PBEsol ΔSCF on r²SCAN+rVV10 geometries run on OH-terminated m-ZrO2(-111) (4.5 bridging OH nm⁻²), surface Zr atom (bonded to 6 O, and to N of the adsorbate; 1.5 Å below the adsorbate-free surface's top heavy atom) beside the adsorbed product of the step O-Zr(C5H5)(NMe2)2* + O3 → O-Zr(C5H5)(NMe2)(NMeCH2-OOOH)* (earlier: ZrCp(NMe2)3 binds at O-H and loses NMe2 as HNMe2), surface concentration Γ = 0.75 nm⁻² (remark: its lab check passed, but had no case like this; the product may have lower forms; less sure for a transition metal in a compound) finished: ΔBE(Zr 3d5/2) vs. the substrate peak = -0.22 eV